Formula & Space group & Case & Method & Remark & Result \\
\hline
iron niobium selenide Fe$_{2}$NbSe$_{3}$ & P2$_{1}$/m, monoclinic & - & r²SCAN + spin-orbit coupling & - & orbital moment of Nb with magnetisation in the [1 0 −0.57] direction -0.011 μ_B \\
Ba$_{2}$LaSbO$_{6}$ & R$\bar{3}$, rhombohedral & $\mathrm{Mn_{Sb}}$ center & r²SCAN with HSE06 band edges & - & (2+/+) double donor level above the valence band 0.68 eV; (2+/+) double donor level below the conduction band 5.17 eV; (+/0) donor level above the valence band 0.97 eV; (+/0) donor level below the conduction band 4.89 eV \\
platinum germanide Pt$_{2}$Ge$_{3}$ & Pnma, orthorhombic & free holes & r²SCAN + spin-orbit coupling & The undoped crystal's own electrons and holes change the coefficient by 10 μV/K or more up to 10²¹ per cm³ at 300 K, up to 10²¹ at 600 K and up to 10²¹ at 900 K, and the second set's often at heavier doping and lower temperature too. Those values, of which some even have their sign reversed, hang on the overlap, and on giving electrons and holes the same relaxation time & Seebeck coefficient α for a doping density of 1e+20/cm³ at 600 K -4 μV K⁻¹ \\
film of Si(111) on Bi$_{2}$O$_{2}$Se(101) & - & - & r²SCAN+rVV10 & - & work of separation W$_{sep}$ 1.81 J m⁻² \\